DFT results

Within r2SCAN+rVV10, the WN(0001)/w-Zn0.67Mg0.33O(0001)/WN(0001) junction in short circuit with N termination of both electrodes (8 cation planes thick, ordered alloy with zigzag chains of the rarer cation, NiAs-type WN strained to fit the film, abrupt single-domain model, at the interface that the polarization points toward) (remark: not checked against measurements; an electrode reconstructed) is found to have a Mg(film)–W(electrode) contacts per unit interface area of 3.7 per nm², a smallest interatomic separation between film-side Mg and electrode-side W of 3.15 Å, a mean interfacial bond length between film Mg and electrode W of 3.15 Å, a Zn(film)–W(electrode) contacts per unit interface area of 3.7 per nm², a smallest interatomic separation between film-side Zn and electrode-side W of 3.32 Å and a mean interfacial bond length between film Zn and electrode W of 3.32 Å.